Calculated properties

We ran r²SCAN+rVV10 on VAs (space group I4₁md, No. 109) and found that its volume is 14.9 Å³/atom.
When Ba₃FeSn₂O₉ (space group P3̄m1, No. 164) is calculated with LAK, the density of states within about 0.4 eV of the Fermi level is 0.138 states/eV per atom, the spin polarisation near the Fermi level is 64.80 % and the largest spin moment on one atom is 3.637 μB.
When Rh₃Ni₂Cu (space group P3m1, No. 156) is calculated with vdW-DF, the net magnetic moment is 0.40 μB/atom.
We ran DFT (r2SCAN) on BaMnOsO₆ (space group P312, No. 149) and found that its formation energy is -1.93 eV/atom.
We ran MS0 on CaC₄O₄ (space group I4₁/amd, No. 141) (remark: doubtful: it includes the strain energy of another functional's geometry) and found that its formation energy is -1.22 eV/atom.
When Cu5Pt7 (space group P3m1) is calculated with BLYP, the calculated band gap is 0.00 eV.
We ran DFT-PBEsol on NbMnSb (space group P4/nmm, No. 129) and found that its formation energy is -0.10 eV/atom.
When V₂WSi₆ (space group C222, No. 21) (+2% uniaxial strain along [001]) is calculated with rMS-RPBEl, the density of states within about 0.2 eV of the Fermi level is 0.501 states/eV per atom.
We ran hybrid DFT (HSE06) on BaGd₂Se₃ (space group C2/m, No. 12) and found that its density of states within about 0.4 eV of the Fermi level is 0.337 states/eV per atom and its largest spin moment on one atom is 7.176 μB.
We ran PET-MAD-S 1.6 (machine-learned potential) on AgCd₂InSe₄ (space group Cm, No. 8) and found that its bulk modulus is 44 GPa.
When Cu₄HF₃ (space group Pm3̄m, No. 221) is calculated with MN12-L (remark: doubtful), the hole mass (harmonic mean over directions) is 0.747 m_e.
When Al4SnC2Se (space group P-6m2) is calculated with rSCAN, the density of states within about 0.2 eV of the Fermi level is 0.122 states/eV per atom.